Computed values

amorphous In-Zn oxide (In:Zn = 1:2), Zn atom (bonded to 4 O; 3.40 Å from the defect) at an O vacancy holding one H (charge -1; as H on metal; the missing O was bonded to 3 In and 1 Zn; nearest metals In at 2.2 Å, In at 2.2 Å, Zn at 2.3 Å, In at 2.3 Å and In at 3.1 Å)
functional: LAK on r²SCAN geometries
remark: such values missed their lab check; a learned potential made the glass; it may ionize in a larger cell; metals trap two of the electrons, and in HSE06 such forms are almost never as stable as charge +1; the sign means little, as η is near 1
electric quadrupole interaction constant C_Q(⁶⁷Zn): -16.4 MHz

a single Cu adatom on Al(111) under 3% of biaxial tension
functional: GGA-PBEsol
remark: not checked against measurements
activation energy for adatom hopping along the easiest direction: 0.065 eV
exchange-mechanism migration barrier of the adatom at the surface: 0.149 eV

amorphous phase of In-Ga-Zn-O with 3:1:2 cation stoichiometry, O atom (neighbours Ga at 1.85 Å (which has 4 O), Zn at 2.06 Å (4 O), In at 2.08 Å (5 O)), sample 6, generated by quenching, no defect introduced, smeared by 1 eV, energy axis anchored to the peak position measured for ZnO
functional: r²SCAN with a full core hole
remark: such values missed their lab check; a learned potential made the glass
X-ray absorption onset E_onset at the O K edge (0.25 Mb criterion): 531.72 eV
centre of gravity of the oxygen K-edge X-ray absorption spectrum over 528–548 eV: 538.37 eV
O K-edge absorption peak energy (single peak): 534.3 eV

amorphous Al2O3 on amorphous In3GaZn2O8, O atom (bonded to 2 Al at 1.69 to 1.70 Å with an angle of 136°; 3.7 Å from the defect's centre; 1.9 Å into the amorphous Al2O3 from the interface) at an O vacancy (charge +2; 4.2 Å into the amorphous Al2O3 from the interface) in a stack
functional: HSE06 ΔSCF
remark: atoms' shifts narrowly missed their lab check; one small model of the interface; includes a wider rearrangement of the stack; an unsure alignment
O 1s core-level shift with respect to the mean binding energy in the interior of a-Al2O3 without the defect: -1.00 eV